crystal & space group & case & functional & remark & formation energy from the elements [eV atom⁻¹] & experiment \\
\hline
AuBiCr$_2$O$_6$ & Pmm2, #25 & - & PBEsol & - & -1.28 & - \\
Ta2WCN2 & Pm & - & LDA & doubtful: it includes the strain energy of another functional's geometry & -0.89 & - \\
ordered Ge$_{0.2}$Si$_{0.8}$C & P3m1, #156 & - & PET-MAD-S 1.6 (machine-learned potential) & - & -0.19 & - \\
AuBe & P2$_1$3, #198 & - & r2SCAN & - & -0.14 & - \\
HfPtSe$_4$ & P2/m, #10 & - & vdW-DF-C09 & - & -0.79 & - \\
ZrMoN2 & P-3m1 & - & SevenNet-0 (machine-learned potential) & - & -0.89 & - \\
As$_5$Ga$_4$In$_3$Sb$_2$ & R3m, #160 & - & r2SCAN & - & -0.31 & - \\
BiLi$_2$NbO$_6$ & R$\bar{3}$, #148 & - & PBE & - & -1.89 & - \\
ORuS & Pmn2$_1$, #31 & - & PBEsol & - & -0.81 & - \\
HILi$_2$O & Pnma, #62 & - & PBE+D4 & doubtful: it includes the strain energy of another functional's geometry & -1.58 & - \\
MgZn5S3Se3 & Pm & - & MACE-MPA-0 (machine-learned potential) & - & -0.84 & - \\
Ge2SbScTe5 & P3m1 & - & LDA & - & -0.41 & - \\
AsB$_6$N$_5$ & Amm2, #38 & - & SevenNet-0 (machine-learned potential) & doubtful: it includes the strain energy of another functional's geometry & -0.62 & - \\
CuIn2 & R3m & - & vdW-DF-cx & doubtful: it includes the strain energy of another functional's geometry & 0.14 & - \\
Li$_2$NbSbSe$_6$ & R$\bar{3}$, #148 & - & PET-OMAD-S (machine-learned potential) & - & -0.51 & - \\
cubic barium zirconate & - & - & r2SCAN & doubtful: it includes the strain energy of another functional's geometry & -3.65 & formation enthalpy -1779.5 kJ/mol (298 K) \\
GeO$_6$Si$_2$ & C2, #5 & - & SevenNet-0 (machine-learned potential) & - & -2.43 & - \\
zeta′-Au$_5$Sn & - & - & MACE-MPA-0 (machine-learned potential) & - & -0.03 & formation enthalpy -34.8 kJ/mol (ζ′, hcp) \\
CNTi$_2$ & C2/m, #12 & C2/m site ordering & SCAN & doubtful: it includes the strain energy of another functional's geometry & -1.53 & - \\
Cd$_2$O$_3$Zn & P$\bar{6}$m2, #187 & - & SevenNet-0 (machine-learned potential) & - & -1.08 & - \\
Co$_2$Ru$_{15}$Sm$_2$ & R$\bar{3}$m, #166 & - & PBE & - & 0.13 & - \\
AlB$_2$N$_3$ & P3m1, #156 & - & rev-vdW-DF2 & - & -0.76 & - \\
Co$_2$NiPt & R3m, #160 & - & PBEsol & - & 0.04 & - \\
FeLaS$_3$ & Pm$\bar{3}$m, #221 & - & r2SCAN & doubtful: it includes the strain energy of another functional's geometry & -1.25 & - \\